crystal, symmetry, method, result
rhombohedral CsZr2(PO4)3 (cesium zirconium phosphate), R-3c, DFT (r2SCAN), electron occupation of the 5p subshell per cesium atom 6.0; centroid of the occupied Cs 5p PDOS (E_VBM = 0) -5.47 eV; electron occupation of the 4d subshell per zirconium atom 1.7; centroid of the occupied Zr 4d PDOS (E_VBM = 0) -3.80 eV; electron occupation of the 3p subshell per phosphorus atom 1.0; centroid of the occupied P 3p PDOS (E_VBM = 0) -4.92 eV
tetragonal PtMnCaGe2, I-4m2, DFT (r2SCAN), electron occupation of the 4p subshell per germanium atom 3.4; occupied Ge 4p band center relative to the Fermi level -3.40 eV
triclinic C6H7Cl2N, P-1, r2SCAN+rVV10, electron occupation of the 3p subshell per chlorine atom 5.4; centroid of the occupied Cl 3p PDOS (E_VBM = 0) -1.30 eV
Cs6PbSe4, P63mc, r2SCAN+rVV10, electron occupation of the 5p subshell per cesium atom 6.0; centroid of the occupied Cs 5p PDOS (E_VBM = 0) -9.10 eV; electron occupation of the 6s subshell per lead atom 1.9; centroid of the occupied Pb 6s PDOS (E_VBM = 0) -7.17 eV; electron occupation of the 6p subshell per lead atom 1.8; electron occupation of the 4p subshell per selenium atom 5.2
rhombohedral ScCl3 (scandium chloride), R-3, r2SCAN+rVV10, electron occupation of the 3d subshell per scandium atom 1.5; electron occupation of the 3p subshell per chlorine atom 5.4; centroid of the occupied Cl 3p PDOS (E_VBM = 0) -1.42 eV
monoclinic C6H5F4NO3S, P21/c, r2SCAN+rVV10, electron occupation of the 2p subshell per carbon atom 2.6; centroid of the occupied C 2p PDOS (E_VBM = 0) -5.25 eV; electron occupation of the 1s subshell per hydrogen atom 0.7; centroid of the occupied H 1s PDOS (E_VBM = 0) -5.95 eV; electron occupation of the 2p subshell per oxygen atom 4.9; centroid of the occupied O 2p PDOS (E_VBM = 0) -2.43 eV
monoclinic CeTl2Cl6, P21/c, r2SCAN+rVV10, electron occupation of the 6s subshell per thallium atom 2.0; centroid of the occupied Tl 6s PDOS (E_VBM = 0) -2.65 eV; electron occupation of the 6p subshell per thallium atom 0.7; electron occupation of the 5d subshell per cerium atom 2.0; electron occupation of the 4f subshell per cerium atom 1.0; centroid of the occupied Ce 4f PDOS (E_VBM = 0) -1.10 eV
monoclinic PuCuSrO5, C2/c, r2SCAN+U, electron occupation of the 3d subshell per copper atom 9.2; centroid of the occupied Cu 3d PDOS (E_VBM = 0) -2.15 eV; electron occupation of the 6d subshell per plutonium atom 1.6; centroid of the occupied Pu 6d PDOS (E_VBM = 0) -4.03 eV; electron occupation of the 5f subshell per plutonium atom 4.7; centroid of the occupied Pu 5f PDOS (E_VBM = 0) -2.16 eV
Li4ZrS4, C2/m, DFT (r2SCAN), electron occupation of the 4d subshell per zirconium atom 2.6; electron occupation of the 3p subshell per sulfur atom 5.1; centroid of the occupied S 3p PDOS (E_VBM = 0) -1.96 eV
monoclinic AlFe5, C2/m, DFT (r2SCAN), electron occupation of the 3d subshell per iron atom 6.8; occupied Fe 3d band center relative to the Fermi level -2.37 eV; electron occupation of the 3p subshell per aluminum atom 2.7; occupied Al 3p band center relative to the Fermi level -3.71 eV
Rh2Cm2O7, Fd-3m, DFT (r2SCAN), electron occupation of the 4d subshell per rhodium atom 7.0; occupied Rh 4d band center relative to the Fermi level -3.02 eV; occupation number n_6d per Cm atom 1.1; mean energy of the occupied curium 6d states measured from EF -4.26 eV; occupation number n_5f per Cm atom 7.1; mean energy of the occupied curium 5f states measured from EF -1.62 eV
YSc5Zn4, P4/mmm, DFT (r2SCAN), electron occupation of the 4d subshell per yttrium atom 2.3; occupied Y 4d band center relative to the Fermi level -0.85 eV; electron occupation of the 3d subshell per scandium atom 2.0; occupied Sc 3d band center relative to the Fermi level -1.38 eV; electron occupation of the 3d subshell per zinc atom 9.9; occupied Zn 3d band center relative to the Fermi level -7.21 eV
monoclinic Pb2BaTeO6, P21/c, DFT (r2SCAN), electron occupation of the 5s subshell per tellurium atom 0.7; centroid of the occupied Te 5s PDOS (E_VBM = 0) -9.11 eV; electron occupation of the 5p subshell per tellurium atom 1.2; centroid of the occupied Te 5p PDOS (E_VBM = 0) -4.95 eV; electron occupation of the 2p subshell per oxygen atom 5.1; centroid of the occupied O 2p PDOS (E_VBM = 0) -2.21 eV
Ca2Au3Zn, Pmm2, DFT (r2SCAN), electron occupation of the 5d subshell per gold atom 9.8; occupied Au 5d band center relative to the Fermi level -4.68 eV; electron occupation of the 3d subshell per zinc atom 10; occupied Zn 3d band center relative to the Fermi level -7.57 eV
tetragonal Bi2GdO4Br, P4/mmm, DFT (r2SCAN), electron occupation of the 6p subshell per bismuth atom 1.4; centroid of the occupied Bi 6p PDOS (E_VBM = 0) -3.43 eV; electron occupation of the 2p subshell per oxygen atom 5.0; centroid of the occupied O 2p PDOS (E_VBM = 0) -2.33 eV; electron occupation of the 4p subshell per bromine atom 5.6; centroid of the occupied Br 4p PDOS (E_VBM = 0) -1.65 eV
NbB, Pnma, DFT (r2SCAN), electron occupation of the 4d subshell per niobium atom 4.1; occupied Nb 4d band center relative to the Fermi level -3.03 eV; electron occupation of the 2p subshell per boron atom 2.5; occupied B 2p band center relative to the Fermi level -4.25 eV
1T-HfS2, P-3m1, r2SCAN+rVV10, electron occupation of the 5d subshell per hafnium atom 2.6; electron occupation of the 3p subshell per sulfur atom 4.6; centroid of the occupied S 3p PDOS (E_VBM = 0) -2.51 eV
MgHf2Co2Ir2Al, P-4m2, DFT (r2SCAN), electron occupation of the 3p subshell per aluminum atom 2.4; occupied Al 3p band center relative to the Fermi level -3.63 eV
tetragonal Co3W, I4/mmm, DFT (r2SCAN), electron occupation of the 5d subshell per tungsten atom 5.0; occupied W 5d band center relative to the Fermi level -3.49 eV; electron occupation of the 3d subshell per cobalt atom 7.8; occupied Co 3d band center relative to the Fermi level -2.19 eV
monoclinic PaCe2K3Se6, C2/m, r2SCAN+rVV10, electron occupation of the 5f subshell per protactinium atom 1.9; occupied Pa 5f band center relative to the Fermi level -1.12 eV; electron occupation of the 4p subshell per selenium atom 4.8; occupied Se 4p band center relative to the Fermi level -3.79 eV
triclinic C13H14FIN2, P-1, r2SCAN+rVV10, electron occupation of the 2p subshell per carbon atom 2.8; centroid of the occupied C 2p PDOS (E_VBM = 0) -5.28 eV; electron occupation of the 1s subshell per hydrogen atom 0.7; centroid of the occupied H 1s PDOS (E_VBM = 0) -5.93 eV; electron occupation of the 2p subshell per nitrogen atom 3.3; centroid of the occupied N 2p PDOS (E_VBM = 0) -4.13 eV
monoclinic FeK2F5, C2/m, r2SCAN+U, electron occupation of the 3p subshell per potassium atom 6.0; centroid of the occupied K 3p PDOS (E_VBM = 0) -9.95 eV; electron occupation of the 3d subshell per iron atom 5.5; centroid of the occupied Fe 3d PDOS (E_VBM = 0) -4.83 eV; electron occupation of the 2p subshell per fluorine atom 5.7; centroid of the occupied F 2p PDOS (E_VBM = 0) -1.84 eV
monoclinic Th2YCs3Se6, C2/m, r2SCAN+rVV10, electron occupation of the 5p subshell per cesium atom 6.0; occupied Cs 5p band center relative to the Fermi level -10.53 eV; electron occupation of the 4d subshell per yttrium atom 1.9; electron occupation of the 6d subshell per thorium atom 2.5; electron occupation of the 5f subshell per thorium atom 0.5; occupied Th 5f band center relative to the Fermi level -3.33 eV
Hf2ZnAs, P21/m, DFT (r2SCAN), electron occupation of the 4p subshell per arsenic atom 3.8; occupied As 4p band center relative to the Fermi level -4.64 eV
orthorhombic SnCo2Ti2, Cmmm, DFT (r2SCAN), electron occupation of the 5p subshell per tin atom 3.1; occupied Sn 5p band center relative to the Fermi level -3.33 eV
Sr2Pd6SnP, R-3m, DFT (r2SCAN), electron occupation of the 4d subshell per palladium atom 9.4; occupied Pd 4d band center relative to the Fermi level -3.00 eV; electron occupation of the 5s subshell per tin atom 1.4; occupied Sn 5s band center relative to the Fermi level -8.32 eV; electron occupation of the 5p subshell per tin atom 3.1; occupied Sn 5p band center relative to the Fermi level -2.99 eV
monoclinic Ni5Nd2B4, C2/m, DFT (r2SCAN), electron occupation of the 5d subshell per neodymium atom 2.2; occupied Nd 5d band center relative to the Fermi level -2.86 eV; electron occupation of the 3d subshell per nickel atom 8.8; occupied Ni 3d band center relative to the Fermi level -2.26 eV; electron occupation of the 2p subshell per boron atom 2.7; occupied B 2p band center relative to the Fermi level -4.38 eV
rhombohedral VTi2MgO6, R3, r2SCAN+U, electron occupation of the 3d subshell per titanium atom 1.9; centroid of the occupied Ti 3d PDOS (E_VBM = 0) -5.58 eV; electron occupation of the 3d subshell per vanadium atom 3.4; centroid of the occupied V 3d PDOS (E_VBM = 0) -1.47 eV; electron occupation of the 2p subshell per oxygen atom 5.0; centroid of the occupied O 2p PDOS (E_VBM = 0) -5.01 eV
tetragonal CeOI, P4/nmm, r2SCAN+rVV10, electron occupation of the 5d subshell per cerium atom 1.3; centroid of the occupied Ce 5d PDOS (E_VBM = 0) -4.97 eV; electron occupation of the 4f subshell per cerium atom 1.2; centroid of the occupied Ce 4f PDOS (E_VBM = 0) -0.54 eV; electron occupation of the 2p subshell per oxygen atom 4.7; centroid of the occupied O 2p PDOS (E_VBM = 0) -4.82 eV
cubic Be13Sc, Fm-3c, DFT (r2SCAN), electron occupation of the 3d subshell per scandium atom 1.7; occupied Sc 3d band center relative to the Fermi level -2.00 eV
monoclinic CuPt3B, C2/m, DFT (r2SCAN), electron occupation of the 5d subshell per platinum atom 8.9; occupied Pt 5d band center relative to the Fermi level -3.74 eV; electron occupation of the 3d subshell per copper atom 9.8; occupied Cu 3d band center relative to the Fermi level -1.93 eV; electron occupation of the 2p subshell per boron atom 2.5; occupied B 2p band center relative to the Fermi level -5.60 eV
hexagonal Sn2V6C, P-62m, DFT (r2SCAN), electron occupation of the 2p subshell per carbon atom 3.4; occupied C 2p band center relative to the Fermi level -4.73 eV